DFT results

We ran HSE06 on r2SCAN geometries on a Ga atom (bonded to 4 O; 3.93 Å from the defect) at an O vacancy holding two H (charge 0; as two H on metals; the missing O was bonded to 1 In, 1 Ga and 1 Zn; nearest metals Ga at 2.0 Å, Zn at 2.2 Å, In at 2.2 Å, Ga at 3.0 Å and Zn at 3.7 Å) in underdense amorphous InGaZnO$_{4}$ of density 4.75 g/cm³ (remark: such values missed their lab check; a learned potential made the glass) and found that its quadrupole coupling C_Q of ⁷¹Ga is 28.3 MHz.